Simulation summary

We ran PBE on the (100) surface of monoclinic CoGeIrSi (space group P2$_{1}$) (14.1 Å film) and found that its mean nearest-neighbor separation is 2.384 Å, its slab thickness between the outermost nuclei is 12.71 Å and its minimum nearest-neighbour distance is 2.341 Å.
We ran PBE on the (010) surface of NbVP2 (space group Imm2) (4.9 Å film) and found that its mean nearest-neighbor separation is 2.396 Å, its slab thickness between the outermost nuclei is 3.302 Å and its minimum nearest-neighbour distance is 2.336 Å.
We ran PBEsol on the (111) surface of fcc palladium (17.9 Å film) and found that its mean nearest-neighbor separation is 2.740 Å, its slab thickness between the outermost nuclei is 15.69 Å and its minimum nearest-neighbour distance is 2.739 Å.
When the (11$\bar{2}$0) surface of rhombohedral CdHgSSe (space group R3m) (4.2 Å film) is calculated with PBEsol, the mean nearest-neighbor separation is 2.487 Å, the slab thickness between the outermost nuclei is 2.691 Å and the minimum nearest-neighbour distance is 2.448 Å.